Calculated properties

Formula & Space group & Case & Theory & Remark & Result \\
\hline
isolated He⁰–Os⁰ atom pair & - & lowest-energy state found, zero impact parameter, as a function of c.m. collision energy & scalar-relativistic LDA & not checked against measurements; lacks spin-orbit coupling, which matters here & distance of closest approach (at 1 eV) 1.465 Å; distance of closest approach (at 3 eV) 1.280 Å; distance of closest approach (at 10 eV) 1.083 Å; distance of closest approach (at 30 eV) 0.885 Å; distance of closest approach (at 100 eV) 0.660 Å \\
Ru self-diffusion along the coincidence interface of Ru(0001) with Ti(0001) & - & CSL-type match of 16:13 surface cells, in-plane rotation 13.9°, Ti strain 2.2% and 2.2% & RPBE & the same calculation in r2SCAN missed its lab check; an idealized interface; metastable, as the host can rebuild around the defect & activation energy including any defect formation (along [2-1-10]) 0.94 eV; activation energy including any defect formation (along [01-10]) 0.94 eV; activation energy in the easiest direction minus the bulk's -3.97 eV \\
decomposition of surface-bound CH3CH2OH to surface-bound CH2CH2OH and H on Mo(110) with 5.3 coadsorbed Br atoms per nm² & - & cell cross-section 1.12 nm^2 & rev-vdW-DF2 & this method missed its lab check on clean surfaces' barriers & energy of the transition state less that on the clean surface, both relative to the gas 0.51 eV \\
gaseous GeCl3(NEt2) & - & name: trichloro(diethylamino)germane & r2SCAN-D4//ωB97X-D3(BJ) & not checked against measurements; the ion is at best metastable & adiabatic ionization energy 7.98 eV \\
gas-phase proton-transfer reaction SiH2Cl2 + N2H4 → SiHCl2NHNH2 + H2 & - & - & PW6B95-D3(BJ)//ωB97X-D3(BJ) & the same calculation in ωB97M-V missed its lab check on activation energies & activation enthalpy at 298 K (from separated reactants, singlet path) 124.6 kJ/mol \\
clean Re(0001) & - & etch step Cl2(g) → 2 Cl (each on 3 Re) (Cl2 breaking its Cl-Cl bond), 1.05 nm^2 surface supercell & rev-vdW-DF2//r2SCAN+rVV10 & not checked against measurements & reaction energy (from the separated reactants to the product) -4.97 eV \\
(OH + H)/Si(100)-(2×1) (one pair per dimer, all OH on one side of the row) & - & O atom (in O3Ru; bonded to Ru, and to 2 Si of the surface; one of 2 alike) of reacted RuO4 (split into O2Ru (on Si) and 2 × O (on Si)), θ = 0.85 nm⁻² & HSE06 ΔSCF on r2SCAN+rVV10 geometries & its lab check passed, but had no case like this; other products may be lower & core-level O 1s binding energy (from the vacuum level of the adsorbate-free surface, calibrated to one measured line) 535.96 eV \\
α-cristobalite SiO2 cut along the (101) plane and hydroxylated to 4.9 Q³ Si–OH groups per nm² & - & etch step (*O)SiF3 + PF5(g) → *OPF4 + SiF4(g) (PF5 breaking the last Si-O back bond; once the site has reacted with 2 HF), supercell cross-section 1.63 nm² & r2SCAN+rVV10 & - & length of the new O-P bond in the product 1.56 Å \\
SiFI3(ads) on the mixed Mo–Si termination of tetragonal MoSi2(110) & - & - & rev-vdW-DF2 & - & zero-point energy change on adsorption 0 eV; net Bader charge on the adsorbate -0.60 e; work function change on adsorption (one adsorbate per 1.25 nm²) 0.46 eV; highest harmonic wavenumber of the adsorbate 769 cm-1 \\
2H-WSe2 & P6_3/mmc, hexagonal & Pt substitutional on W & DD-RSH-CAM & - & zero phonon line (electron capture at charge 0) 0.76 eV; relaxation energy (electron capture at charge 0) 0.06 eV; emission peak if radiative (electron capture at charge 0) 0.71 eV; emission width at 300 K (electron capture at charge 0) 0.13 eV \\
(01-12) surface of InF3 & - & reaction InH2* + F* → In vacancy + InH2F(g) at a top In atom (originally bonded to 6 F), 1.17 nm^2 surface supercell & RPBE//r2SCAN+rVV10 & not checked against measurements; a state may be metastable & desorption energy of the etch product 2.30 eV \\
4H-SiC & P63mc & As on Si's site next to C on Si's site, 4H polytype, charge +1, C1 symmetry, atom: the defect's C, with 4 C as neighbours & r²SCAN & the defect has a further local mode, which wasn't calculated & single-atom (Einstein) wavenumber (stiffest axis, with all other atoms held) 705 cm-1; single-atom (Einstein) wavenumber (middle axis, with all other atoms held) 695 cm-1; single-atom (Einstein) wavenumber (softest axis, with all other atoms held) 690 cm-1 \\
Al(N(CH3)2)F2 adsorbed on the aluminum-terminated (110) surface of γ-phase TiAl & - & - & rev-vdW-DF2 & - & zero-point energy change on adsorption 0.02 eV; net Bader charge on the adsorbate -1.08 e; work function change on adsorption (one adsorbate per 1.37 nm²) 0.05 eV; highest harmonic wavenumber of the adsorbate 3001 cm-1 \\
amorphous Si3N4 with areal densities of 4.3 × 10¹⁴ NH2/cm² and 4.3 × 10¹⁴ NH/cm² & - & surface N atom (bonded to H and Si, and to Hf of the adsorbate; 0.8 Å below the adsorbate-free surface's top heavy atom) beside the adsorbed product of the step N-H* + Hf(NMe2)4 → N-Hf(NMe2)3* + HNMe2, θ = 0.86 nm⁻² & r2SCAN+rVV10 & one small patch, and a learned potential made the glass; the surface is metastable, as it has a lower form; the product may have lower forms & bond length N-H 1.02 Å; bond length N-Si 1.71 Å; bond length N-Hf (to the adsorbate) 2.09 Å \\
dissociation of adsorbed Al(CH3)3F into adsorbed Al(CH3)3 and F on Rh(111) & - & - & harmonic transition-state theory on r2SCAN+rVV10//rev-vdW-DF2 & the same calculation in rev-vdW-DF2 missed its lab check on barriers; a bond is so stretched that an adsorbate may be little more than its pieces; a pose with a barely broken bond is lower; only an estimate, as no saddle converged; the slab's lower magnetic state isn't used & log10 of the forward rate constant in s⁻¹ (200 °C) 10.7; log10 of the forward rate constant in s⁻¹ (300 °C) 10.8; log10 of the forward rate constant in s⁻¹ (400 °C) 11.0 \\
elementary step AlH(CH3)2Cl* → AlH(CH3)2* + Cl* at the Al/Sc-terminated (111) surface of Al3Sc & - & - & r2SCAN+rVV10//rev-vdW-DF2 & this method puts whole depositions too far uphill & reaction energy (each species adsorbed separately) -0.14 eV \\
amorphous InGaZnO_x (In/Ga/Zn molar ratio 1/3/2) & - & O atom (bonded to 1 In and 3 Zn at 1.95 to 2.06 Å), undefected host, quenched structure no. 1 & HSE06 on r2SCAN geometries & such values missed their lab check; a learned potential made the glass & quadrupole coupling C_Q of ¹⁷O -3.12 MHz \\
bixbyite-structure In2O3(111) fluorinated to 3.4 F per nm² & - & ligand transfer F* + SOCl2 → Cl* + SOFCl, which hands Cl to a top In atom (originally bonded to 3 O and 3 F), 1.78 nm^2 surface supercell & ωB97M-V//r2SCAN+rVV10 & not checked against measurements & adsorption energy before reaction (negative if bound) -0.98 eV; reaction energy (from the separated reactants to the adsorbed products, before desorption) 0.15 eV; reaction energy (from the separated reactants to the separated products, in the surface's lowest form found) -0.59 eV \\
fcc Cu(111) / Sc-terminated CrB-type ScSi(010) junction & - & bottom-to-top order, 16:6 surface-cell match, maximum strain 0.9%, 5° twist between close-packed rows of successive crystals & GGA-PBEsol & the same calculation in r2SCAN missed its lab check; an idealized interface & work of adhesion (between the lower Cu and the upper ScSi) 2.17 J/m² \\
normal spinel MgAl2O4 & - & Cu substitutional on Al & DD-RSH-CAM & less sure for a partly filled d or f shell; the carriers may be the host's own; a charge may not be stable; the host's gap may be too wide; this method missed its lab check & transition level above valence band (+2/+1) 0.69 eV; transition level below conduction band (+2/+1) 8.54 eV \\
free-standing 1T-SnS2 monolayer with C at the S site & - & - & dielectric-dependent range-separated hybrid r2SCAN & such values missed their lab check & transition level above valence band (0/-1) 2.19 eV; transition level below conduction band (0/-1) 1.39 eV; transition level relative to the vacuum level (0/-1) -5.83 eV \\
an interstitial N2 molecule in amorphous In-Ga oxide (In:Ga = 3:1) & - & at a site beside a void where it rests at charge 0 as an N2 molecule, with N bonded to no metal, and N bonded to In at 2.51 Å, Fermi level at the conduction band minimum, against N2 gas & r²SCAN & a learned potential made the glass; not checked against measurements; without dispersion; one site in one model & formation energy (charge 0) 1.02 eV \\
gas-phase reaction AlFCl2 → AlCl2 + F & - & - & PBE0-D3(BJ) & - & Al-F distance to the leaving ligand in the reactant 1.633 Å; total Wiberg-Mayer bond order to the leaving ligand 0.65; relaxed force constant of the bond that breaks 493 N/m; Bader charge on the leaving ligand in the reactant -0.86 e; electronic dissociation energy to unrelaxed fragments 621 kJ/mol \\
gas-phase dissociative electron attachment e⁻ + PhPO3H2 → C6H6O2P (SMILES O=[P](O)c1ccccc1) + OH⁻ & - & parent molecule: phenylphosphonic acid & ωB97M-V//ωB97X-D3(BJ) & not checked against measurements & thermochemical threshold energy at 0 K 3.37 eV \\
one W atom on free-standing monolayer h-BN with a 21.8° tilt boundary of pentagons and heptagons, with B-B bonds & - & - & HSE06+rVV10 on r2SCAN+rVV10 geometries & not checked against measurements; assumes that the spin changes freely & barrier to pass through the sheet from where it lands (from above) 1.84 eV; barrier to pass through the sheet from where it lands (from below) 1.67 eV \\
amorphous InGaZnO_x (In/Ga/Zn molar ratio 4/2/3) & - & In atom (bonded to 6 O at 2.08 to 2.29 Å), undefected host, quenched structure no. 5 & r²SCAN & such values missed their lab check, which had only other elements; a learned potential made the glass & quadrupole coupling C_Q of ¹¹⁵In -258 MHz; field-gradient asymmetry η 0.57 \\
interstitial oxygen in amorphous indium gallium zinc oxide (In:Ga:Zn = 10:1:1) & - & site hosting a peroxide anion at net defect charge 0, cation–O distances 1.87 Å (Ga) and 2.24 Å (In) for one atom, 2.21 and 2.30 Å (both In) for the other & r²SCAN & a learned potential made the glass; not checked against measurements, and a related check on crystals missed; a single hole may be bound too weakly; one site in one model & effective correlation energy U -1.16 eV \\
Zr on S's site in free-standing monolayer 1T-ZrS2 & - & - & HSE & a further charge may be stable; a charge is only barely stable & highest stable charge 2 e; lowest stable charge -1 e \\
CCN* ⟶ CN* + C* dissociation on the Si-terminated (111) facet of TiSi2 (C54 phase) & - & - & rev-vdW-DF2 & - & C-C distance in the transition state (breaking bond) 2.38 Å; magnitude of the transition state's imaginary frequency (rigid slab) 182 cm-1; net Bader charge on the adsorbate in the transition state -4.03 e; zero-point correction to the forward barrier -0.05 eV \\
gas-phase reaction WCl2(NMe2)4 → WCl2(NMe2)3 + NMe2 & - & - & PBE0-D3(BJ) & - & W-N distance to the leaving ligand in the reactant 1.982 Å; total Wiberg-Mayer bond order to the leaving ligand 0.97; relaxed force constant of the bond that breaks 319 N/m; Bader charge on the leaving ligand in the reactant -0.36 e; electronic dissociation energy to unrelaxed fragments 313 kJ/mol \\
orthorhombic Al3Ni & Pnma, orthorhombic & Al vacancy, one of 4 equivalent .m. sites per conventional cell & RPBE + dilute-defect thermodynamics & the same calculation in r2SCAN missed its lab check on diffusion in compounds & effective (Arrhenius) formation energy at 300 °C (stoichiometric crystal) 1.35 eV; effective (Arrhenius) formation energy at 300 °C (0.2 at.% excess Al) 1.68 eV; effective (Arrhenius) formation energy at 300 °C (0.2 at.% excess Ni) 1.11 eV \\
the aqueous oxidation of the Ge-Ge bond of Ge(GeH3)(SiH3)(OH)-GeH3 (a cluster model of SiGe) by peracetic acid & - & 3 further explicit waters, etchant at 1 mol/L, one-step oxidation & r2SCAN-D4/SMD//B3LYP-D4 & this method missed its lab check; B3LYP-D4 and ωB97M-V disagree, so the saddle may be misplaced; ωB97M-V's barriers for Ge and SiGe are far above those from measured etch rates & Gibbs energy barrier at 25 °C (largest rise from the reactants or any minimum reached first) 74.0 kJ/mol; log10 of the Eyring rate per bond in s⁻¹ (25 °C, 1 mol/L of etchant) -0.2 \\